HSE06 + spin-orbit coupling gives electrons in C3H5LiO2 in P21/c a Seebeck coefficient at room temperature and a carrier concentration of 1e+18 cm⁻³ of -652 uV/K, a Seebeck coefficient at room temperature and a carrier concentration of 1e+19 cm⁻³ of -454 uV/K, a Seebeck coefficient at room temperature and a carrier concentration of 1e+20 cm⁻³ of -255 uV/K and a Seebeck coefficient at room temperature and a carrier concentration of 1e+21 cm⁻³ of -68 uV/K.

HSE06 + spin-orbit coupling predicts that conduction-band electrons in orthorhombic O2Se in P2_12_12_1 has a Seebeck coefficient at room temperature and a carrier concentration of 1e+18 cm⁻³ of -660 uV/K, a Seebeck coefficient at room temperature and a carrier concentration of 1e+19 cm⁻³ of -463 uV/K, a Seebeck coefficient at room temperature and a carrier concentration of 1e+20 cm⁻³ of -272 uV/K and a Seebeck coefficient at room temperature and a carrier concentration of 1e+21 cm⁻³ of -113 uV/K.